{"compound": "SrBr2", "space_group": "Pnma", "method": "r2SCAN+rVV10", "shear modulus [GPa]": 10.9, "Young modulus [GPa]": 28.2, "Poisson's ratio ν": 0.30, "crystal density [g/cm3]": 4.02, "bulk modulus B [GPa]": 23.0, "A_U": 0.19, "measured": "SrBr2 (P4/n): density 4.2 g/cm³ (297 K)"}
{"compound": "C26H42N4", "space_group": "P-1, no. 2", "method": "r2SCAN+rVV10", "shear modulus [GPa]": 5.4, "Young modulus [GPa]": 14.1, "Poisson's ratio ν": 0.31, "crystal density [g/cm3]": 1.23, "bulk modulus B [GPa]": 11.6, "A_U": 1.8}
{"compound": "VMnAs", "space_group": "P4/nmm", "method": "r²SCAN", "shear modulus [GPa]": 47.4, "Young modulus [GPa]": 125, "Poisson's ratio ν": 0.31, "crystal density [g/cm3]": 6.70, "bulk modulus B [GPa]": 110, "A_U": 4.6}
{"compound": "NbVSi", "space_group": "Pnma, no. 62", "method": "r²SCAN", "shear modulus [GPa]": 125, "Young modulus [GPa]": 312, "Poisson's ratio ν": 0.25, "crystal density [g/cm3]": 6.50, "bulk modulus B [GPa]": 207, "A_U": 0.50}
{"compound": "Sc5Ni4Si6", "space_group": "Immm, no. 71", "method": "r²SCAN", "shear modulus [GPa]": 85.1, "Young modulus [GPa]": 211, "Poisson's ratio ν": 0.24, "crystal density [g/cm3]": 4.57, "bulk modulus B [GPa]": 133, "A_U": 0.05}
{"compound": "NbPd6In", "space_group": "P4/mmm, no. 123", "method": "r²SCAN", "shear modulus [GPa]": 79.6, "Young modulus [GPa]": 209, "Poisson's ratio ν": 0.31, "crystal density [g/cm3]": 11.3, "bulk modulus B [GPa]": 183, "A_U": 0.29}
{"compound": "MgPdZn2", "space_group": "I4/mmm, no. 139", "method": "r²SCAN", "shear modulus [GPa]": 43.5, "Young modulus [GPa]": 115, "Poisson's ratio ν": 0.32, "crystal density [g/cm3]": 7.35, "bulk modulus B [GPa]": 106, "A_U": 4.8}
{"compound": "Sc2ZnAl3", "space_group": "P63/mmc, no. 194", "method": "r²SCAN", "shear modulus [GPa]": 68.3, "Young modulus [GPa]": 164, "Poisson's ratio ν": 0.20, "crystal density [g/cm3]": 3.72, "bulk modulus B [GPa]": 92.5, "A_U": 0.03}
{"compound": "CaHf2P3", "space_group": "P-3m1, no. 164", "method": "r²SCAN", "shear modulus [GPa]": 73.7, "Young modulus [GPa]": 179, "Poisson's ratio ν": 0.22, "crystal density [g/cm3]": 6.86, "bulk modulus B [GPa]": 106, "A_U": 0.57}
{"compound": "YCo3Ga2", "space_group": "Cmmm, no. 65", "method": "r²SCAN", "shear modulus [GPa]": 69.5, "Young modulus [GPa]": 174, "Poisson's ratio ν": 0.25, "crystal density [g/cm3]": 7.49, "bulk modulus B [GPa]": 116, "A_U": 0.10}
{"compound": "Ca4ZnIn3", "space_group": "P4/mmm", "method": "r²SCAN", "shear modulus [GPa]": 24.5, "Young modulus [GPa]": 60.4, "Poisson's ratio ν": 0.23, "crystal density [g/cm3]": 4.33, "bulk modulus B [GPa]": 37.9, "A_U": 2.0}
{"compound": "CaInP", "space_group": "P4/nmm, no. 129", "method": "r2SCAN+rVV10", "shear modulus [GPa]": 29.2, "Young modulus [GPa]": 72.4, "Poisson's ratio ν": 0.24, "crystal density [g/cm3]": 4.05, "bulk modulus B [GPa]": 46.5, "A_U": 0.43}
{"compound": "Pd3Au2Ga2", "space_group": "C2/m", "method": "r²SCAN", "shear modulus [GPa]": 30.1, "Young modulus [GPa]": 83.7, "Poisson's ratio ν": 0.39, "crystal density [g/cm3]": 12.6, "bulk modulus B [GPa]": 121, "A_U": 3.7}
{"compound": "Nb2MoSe6", "space_group": "C2/m, no. 12", "method": "r2SCAN+rVV10", "shear modulus [GPa]": 22.9, "Young modulus [GPa]": 58.1, "Poisson's ratio ν": 0.27, "crystal density [g/cm3]": 6.33, "bulk modulus B [GPa]": 36.5, "A_U": 4.4}
{"compound": "Sc5CuAl4", "space_group": "P4/mmm, no. 123", "method": "r²SCAN", "shear modulus [GPa]": 45.4, "Young modulus [GPa]": 115, "Poisson's ratio ν": 0.27, "crystal density [g/cm3]": 3.48, "bulk modulus B [GPa]": 81.9, "A_U": 4.2}
{"compound": "ZrPd6Bi", "space_group": "P4/mmm, no. 123", "method": "r²SCAN", "shear modulus [GPa]": 56.7, "Young modulus [GPa]": 152, "Poisson's ratio ν": 0.34, "crystal density [g/cm3]": 11.7, "bulk modulus B [GPa]": 157, "A_U": 0.18}